With rVV10, we obtain for a sheet of MnSnSe4 (P2/m) (2 layers) a WF of 5.69 eV.

With PBEsol, we obtain for the (0001) surface of hexagonal Ba3 C3 N3 Rh1 (No. 176) (8.6 Å film) a WF of 2.07 eV.